Computed values

Al2O3 on Ge(001), Ge atom (bonded to 1 N at 1.92 Å and 3 Ge at 2.47 to 2.58 Å; bonded to the added N; 1.8 Å into the Ge from the interface) at a Ge dangling bond (backed by three Ge) with N in place of the Ge (charge -1; spin moment 1 μB; 1.2 Å into the Ge from the interface) in a stack by DFT-HSE06 (remark: one small model of the interface) -> Ge IAO charge (ground state) 0.32 e
rutile TiO2 with 1 Pb_Ti and 2 H_i per 16-f.u. cell, lowest arrangement found, stress-free, space group P1, the ideal rutile cell's axes a ≤ b by DFT-PBEsol (remark: the same calculation in r2SCAN+rVV10 missed its lab check; the rutile cell can't hold a distortion that may lower it; the cell is polar, so this may be a frozen ferroelectric's response; the gap is narrow, which makes responses unsure; undoped rutile TiO2 comes out much too soft) -> relative contribution of the soft mode to the lattice dielectric constant along a 0.21, Δε_soft/ε_ion along b 0.12, soft-mode share of the c-axis lattice permittivity 0.30